{"formula": "AgBSe2", "sg": "P-1, #2", "xc": "rVV10", "V/N [Å³/atom]": 24.6}
{"formula": "Co4ZnAl5 (110)", "sg": "P4/mmm, #123", "case": "6.0 Å film", "xc": "r2SCAN meta-GGA", "theoretical band-gap energy [eV]": 0.00}
{"formula": "AuIn2Sn2Sb", "sg": "R-3m, #166", "xc": "TM", "theoretical band-gap energy [eV]": 0.00}
{"formula": "Ba4PBiO", "sg": "I4mm", "case": "(100) surface, 5.1 Å film", "xc": "HSE06 hybrid DFT", "theoretical minimum vertical band gap [eV]": 0.912}
{"formula": "Ga3Al2N2Sb3 (010)", "sg": "Cm, #8", "case": "7.7 Å film", "xc": "vdW-DF3-opt2", "remark": "doubtful: it includes the strain energy of another functional's geometry", "surface energy σ [J/m2]": 0.25}
{"formula": "Ti2ZnAl", "sg": "P4/mmm, #123", "xc": "MS1", "density of states within about 0.2 eV of the Fermi energy [states/eV per atom]": 0.878, "mean Fermi velocity ⟨v_F⟩ [10⁵ m/s]": 2.951}
{"formula": "pyroxene CaZnGe2O6 (001)", "case": "5.2 Å film", "xc": "PET-OMat-S (machine-learned potential)", "surface energy σ [J/m2]": 0.75}
{"formula": "LaPd2Sb2", "sg": "Cmme, #67", "case": "point defect Y_La, 1 in 6", "xc": "r2SCAN meta-GGA", "lattice parameter along the a axis [angstrom]": 6.597, "b [angstrom]": 6.613, "c-axis length [angstrom]": 10.47, "average distance from the dopant site to its 18 nearest neighbors [angstrom]": 3.560, "change in average atomic volume [%]": -0.561}